Simulation summary

Sc2RuIr (Cmmm, orthorhombic) was studied in r2SCAN+rVV10, where its electronic density of states near the Fermi level (within about 0.4 eV) equals 0.463 states/eV per atom. PbSiO3 (Pm-3m, cubic) was studied in HSE06, where its minimum optical phonon frequency ω_min at the Γ point (imaginary modes negative) equals 125.0 cm^-1. Within PBEsol, RbSnBr3 (R-3c, rhombohedral) is found to have a formation energy per atom of -1.31 eV per atom. MgZn5S4Se2 (P3m1, trigonal) was studied in MACE-MPA-0 (machine-learned potential), where its GH equals 26.65 GPa, its polycrystalline Young's modulus (Hill) equals 69.76 GPa, its elastic constant C11 equals 97.82 GPa, its elastic constant C12 equals 46.52 GPa, its elastic constant C13 equals 35.41 GPa and its elastic constant C33 equals 117.7 GPa. KNbO3 (Amm2, orthorhombic) (+1.6% (010) biaxial strain) was studied in r²SCAN, where its calculated Eg^dir equals 3.331 eV. HfTi3Si2C6 (P3m1, trigonal) (+1.5% (0001) biaxial strain) was studied in PBEsol (remark: without LO-TO splitting), where its highest phonon wavenumber at q = 0 (without LO–TO splitting) equals 785 cm^-1. CdZnSeTe (I212121, orthorhombic) (pressurized to 4 GPa) was studied in optB88-vdW, where its calculated Eg^dir equals 0.747 eV. Cu2ZrCl6 (R-3) was studied in HSE06+D3, where its volume per atom equals 24.4 Å^3/atom. Within PBEsol, NbGa (Cmcm, orthorhombic) (remark: without LO-TO splitting) is found to have a highest phonon wavenumber at q = 0 (without LO–TO splitting) of 304 cm^-1. Within LDA, Ca4AsSeSCl (I-4m2, tetragonal) is found to have a bulk elastic modulus of 53 GPa. Within HISS, WC-type ZrSe is found to have a maximum phonon frequency at Γ (simulation cell) of 262.4 cm^-1. CsTlZrF6 (P312, trigonal) was studied in PET-MAD-S 1.6 (machine-learned potential), where its bulk elastic modulus equals 16 GPa.